Computed values

| formula | symmetry | system | theory | result | expt. |
|---|---|---|---|---|---|
| RhSn | P6₃/mmc | on the lattice of PtSn | PBE | lowest optical phonon at the zone centre (negative if imaginary) 98.92 cm⁻¹ | - |
| CaMg2PBi | P3m1 | - | PET-OMAD-S (machine-learned potential) | lowest optical phonon at the zone centre (negative if imaginary) 102.5 cm⁻¹ | - |
| sulphur | P3₂21 | +3% uniaxial strain along [1-100] | PBE+D3(BJ) | lowest optical phonon at the zone centre (negative if imaginary) 129.8 cm⁻¹ | - |
| GeSiO4 | Cmmm | -1% uniaxial strain along [100] | PBEsol | lowest optical phonon at the zone centre (negative if imaginary) 178.3 cm⁻¹; mean electronic relative permittivity 3.877 | - |
| CuAu-ordered GaAlAs2 | P-4m2 | - | GFN1-xTB (tight binding) | lowest optical phonon at the zone centre (negative if imaginary) 56.59 cm⁻¹ | - |
| hexagonal lanthana | - | +2.25% biaxial strain in the (0001) plane, other dimensions held | PBEsol | lowest optical phonon at the zone centre (negative if imaginary) 98.09 cm⁻¹; mean electronic relative permittivity 4.842; long-wavelength refractive index (mean over directions) 2.200; birefringence (extraordinary less ordinary index) -0.004 | unstrained La2O3 (P-3m1): electronic permittivity = 4 (refractive index squared), refractive index = 1.89 (at 2000 nm) |
| indium monotelluride | - | nanosheet | PBE | lowest optical phonon at the zone centre (negative if imaginary) 25.71 cm⁻¹ | - |
| GeSSe | P3m1 | - | PBE+D3(BJ) | lowest optical phonon at the zone centre (negative if imaginary) 143.0 cm⁻¹ | - |